zinc-blende GaAs (F-43m), Zn on Ga's site next to a vacancy of As, net spin 0 μB at charge 0 and 1 μB at charge -1, in a metastable form at charge 0 by DD-r2SCAN (remark: one charge is never the lowest (negative U); such values missed their lab check) → full width at half maximum of the emission band at 0 K for hole capture at charge -1 0.13 eV
α-alumina, interstitial Cu (Cu_i), net magnetization 1 μB (q = +2), 0 μB (q = +1) by DFT-HSE06 (remark: such values missed their lab check) → emission linewidth at 0 K for electron capture by the +2 charge state 0.82 eV, full width at half maximum of the emission band at 0 K for hole capture at charge +1 0.76 eV
monoclinic ZrO2 (P21/c), interstitial C, net spin 1 μB at charge +1 and 0 μB at charge 0 by DFT-r2SCAN (remark: one charge is never the lowest (negative U); the host also self-traps holes; such values missed their lab check) → full width at half maximum of the emission band at 0 K for hole capture at charge 0 0.62 eV
hexagonal lanthanum oxide (P-3m1, No. 164), C incorporated on the O sublattice (CO), overall spin moment 0 μB when the defect charge is +4, 1 μB when it is +3, metastable arrangement when it is +4 by HISS (remark: one charge is never the lowest (negative U); such values missed their lab check) → emission linewidth at 0 K for electron capture by the +4 charge state 0.51 eV
monoclinic gallium oxide, defect pair of S incorporated on the O sublattice and a missing Ga atom (SO–VGa), Ga site with 4 O neighbours at a mean 1.84 Å and O site with 3 Ga neighbours at a mean 1.87 Å, magnetic moment 0 μ_B at q = +1 and 1 μ_B at q = 0 by HISS (remark: one charge is never the lowest (negative U); the same atoms are lower as another defect; a lower electronic state was found; it has rearranged away from the named sites; the host also self-traps holes; such values missed their lab check) → full width at half maximum of the emission band at 0 K for hole capture at charge 0 0.57 eV
diamond cubic silicon (Fd-3m, No. 227), defect pair of a substitutional Ga atom and interstitial Cr (Ga_Si–Cr_i), net magnetization 4 μB (q = +1), 5 μB (q = 0) by DD-r2SCAN (remark: such values missed their lab check) → emission linewidth at 0 K for electron capture by the +1 charge state 0.09 eV
carbon (C) (Fd-3m, No. 227), substitutional Cl atom (ClC), net magnetization 2 μB (q = +1), 3 μB (q = 0) by DFT-r2SCAN (remark: the spin is unsure; such values missed their lab check) → emission linewidth at 0 K for electron capture by the +1 charge state 0.47 eV
zinc-blende gallium phosphide (F-43m, No. 216), missing P atom (VP), net magnetization 0 μB (q = +3), 1 μB (q = +2) by DFT-HSE06 (remark: one charge is never the lowest (negative U); such values missed their lab check) → emission linewidth at 0 K for electron capture by the +3 charge state 0.15 eV
wurtzite aluminum nitride (P63mc, No. 186), Pt incorporated on the Al sublattice (PtAl), net magnetization 2 μB (q = +1), 3 μB (q = 0) by HISS (remark: such values missed their lab check) → emission linewidth at 0 K for electron capture by the +1 charge state 0.49 eV, full width at half maximum of the emission band at 0 K for hole capture at charge 0 0.44 eV
HfZrO4 (Pc), vacancy of O next to a vacancy of O, on the O site with 2 Hf + 1 Zr neighbours at a mean 2.11 Å and the O site with 2 Hf + 2 Zr neighbours at a mean 2.19 Å, net spin 0 μB at charge +2 and 1 μB at charge +1 by HISS (remark: a lower electronic state was found; the host also self-traps holes; such values missed their lab check) → full width at half maximum of the emission band at 0 K for hole capture at charge +1 0.51 eV
3C-silicon carbide (F-43m, No. 216), interstitial N (N_i), net magnetization 1 μB (q = +2), 0 μB (q = +1) by DD-r2SCAN (remark: the spin is unsure; a lower electronic state was found; such values missed their lab check) → emission linewidth at 0 K for electron capture by the +2 charge state 0.47 eV
cubic yttrium oxide, vanadium incorporated on the Y sublattice, Y site in a shell of 6 O, mean radius 2.28 Å, charge states +2 and +1 with net moments of 0 μB and 1 μB respectively by DFT-r2SCAN (remark: such values missed their lab check) → emission linewidth at 0 K for electron capture by the +2 charge state 0.56 eV
rutile tin dioxide (P42/mnm, No. 136), C incorporated on the O sublattice (CO), overall spin moment 1 μB when the defect charge is +5, 0 μB when it is +4, metastable arrangement when it is +4 by DD-r2SCAN (remark: it has rearranged away from the named sites; one charge is never the lowest (negative U); the same atoms are lower as another defect; an unsure charge correction; such values missed their lab check) → emission linewidth at 0 K for electron capture by the +5 charge state 0.38 eV, full width at half maximum of the emission band at 0 K for hole capture at charge +4 0.47 eV
c-boron nitride, Fe incorporated on the B sublattice (FeB), net magnetization 5 μB (q = 0), 4 μB (q = -1) by DFT-HSE06 (remark: such values missed their lab check) → emission linewidth at 0 K for electron capture by the 0 charge state 0.55 eV, full width at half maximum of the emission band at 0 K for hole capture at charge -1 0.55 eV
alpha-quartz SiO2 (P3221), C on O's site next to F on O's site, net spin 1 μB at charge 0 and 0 μB at charge -1 by DD-r2SCAN (remark: such values missed their lab check) → emission linewidth at 0 K for electron capture by the 0 charge state 0.71 eV, full width at half maximum of the emission band at 0 K for hole capture at charge -1 0.71 eV
zinc-blende ZnSe (F-43m, No. 216), Ag incorporated on the Zn sublattice (AgZn), net magnetization 1 μB (q = 0), 0 μB (q = -1) by DFT-r2SCAN (remark: such values missed their lab check) → emission linewidth at 0 K for electron capture by the 0 charge state 0.12 eV, full width at half maximum of the emission band at 0 K for hole capture at charge -1 0.11 eV